Computed values

According to r2SCAN+rVV10, a single Ir adatom at a B-type step on Ir(111) with 50% Sb in the edge row, at every other site (remark: this method missed its lab check on metal adatoms; the adatom is metastable, as it's lower once it enters or rearranges the surface; the added element's arrangement is assumed) has an adsorption energy at the step's foot, from the free atom (negative if bound) of -6.234 eV.
At the r2SCAN level, an unsupported (110) film with a thickness of 1.84 nm, made of Al$_2$Cu in I4/mcm, tetragonal (ordered fluorine adsorption at 4.9 atoms/nm² on the upper face of a slab of 17 atomic planes, each side ending in Al initially 1.35 Å from the Al plane beneath) (remark: not checked against measurements) shows an adsorption energy per F atom (against ½ F2, negative if bound, without zero-point energy) of -4.85 eV.
At the optB88-vdW//rev-vdW-DF2 level, the reaction Ti(N(CH3)2)(Cp)* → Ti(N(CH3)2)* + (Cp)* on Si-terminated C49-TiSi2(021) (axes a < c < b) (remark: this method puts whole depositions too far uphill) shows a reaction energy (each species adsorbed separately) of 0.85 eV.
According to r2SCAN, a Ga atom (bonded to 4 O; to 5 O without the defect; 2.28 Å from the defect) at an O vacancy holding one H (charge +1; as H on metal; the missing O was bonded to 2 In, 1 Ga and 1 Zn; nearest metals In at 2.0 Å, In at 2.2 Å, Ga at 2.3 Å, Zn at 2.9 Å and Ga at 3.3 Å) in amorphous oxide with a metal composition of In:Ga:Zn = 3:1:2 (remark: such values missed their lab check; a learned potential made the glass) has a quadrupole coupling C_Q of ⁷¹Ga of 12.5 MHz and a field-gradient asymmetry η of 0.41.